HSE06 predicts that Mn adsorbed on free-standing single-layer 2H-MoS2 (remark: a hybrid suits the metal reservoir poorly; not checked against measurements) has an E_form of the neutral defect relative to bulk α-Mn of 1.82 eV. rev-vdW-DF2 predicts that CH on Se's site in free-standing monolayer PdSe2 (pentagonal) (remark: a lower bound, as the guest's own compounds aren't counted; not checked against measurements) has a zero-charge formation energy under selenium-rich conditions, with carbon from graphite and hydrogen from H2 gas of 2.78 eV and a zero-charge formation energy under palladium-rich conditions, with carbon from graphite and hydrogen from H2 gas of 2.59 eV. rev-vdW-DF2 predicts that CH2 on Te's site in free-standing monolayer 2H-MoTe2 (remark: a lower bound, as the guest's own compounds aren't counted; not checked against measurements) has a zero-charge formation energy under molybdenum-rich conditions, with carbon from graphite and hydrogen from H2 gas of 1.23 eV and a zero-charge formation energy under tellurium-rich conditions, with carbon from graphite and hydrogen from H2 gas of 1.49 eV.